BeTe in F-43m, Se substituting for Te, 1 in 16 / GGA-PBE (remark: doubtful: it includes the strain energy of another functional's geometry) / energy of substitution -0.7 eV
BiSbTe3, Sn_Sb in a sheet, 1 in 4 / GGA-PBEsol (remark: doubtful: the moment doesn't fit the electron count, so bands are partly filled on this k-mesh) / total spin magnetic moment of the cell 0.584 μ_B / largest atomic spin magnetic moment 0.062 μ_B
TiNbC in P3m1, (11-20) surface, 6.1 Å film / GGA-PBEsol / D(E) averaged from about 0.2 eV below to about 0.2 eV above E_F 0.848 states/eV per atom
sulvanite-type TaCu3Se4 in P-43m, neutral V_Cu, 32-atom cell, from the pure elements / GGA-PBE / defect formation enthalpy ΔH_f 1.0 eV
CsI, (110) thin film, about 11 Å thick, with Rb for the outermost Cs / LDA / conduction band minimum below the vacuum level 2.4 eV
ordered In0.4Ga0.4Al0.2As in R3m, neutral Al_As (next to 1 Al and 3 In), 40-atom cell / r2SCAN+D3(BJ)-ATM / calculated gap between the highest occupied and lowest unoccupied levels 0.000 eV
Ga3PtY in I-4m2, Zn_Ga (5-fold site), 1 in 15 / LDA (remark: doubtful: it includes the strain energy of another functional's geometry) / energy of substitution 0.4 eV
WMoTe4 in Pmn21, sheet, 1 layer / PBE+D3(BJ) / cleaving energy 0.6 J m⁻²